{"compound": "Ge (germanium)", "space_group": "#227", "system": "interstitial fluorine atom at a 30° Shockley partial dislocation, Burgers vector 1/6⟨112⟩, line along ⟨110⟩, glide plane (111), core structure: glide set, with its core atoms paired along the line, one defect per 16.1 Å of line", "method": "HSE06 on r2SCAN geometries", "remark": "the same calculation in r2SCAN missed its lab check in Si; an electronic state is unsure", "binding energy to the dislocation (positive if they attract, charge -1) [eV]": 0.74}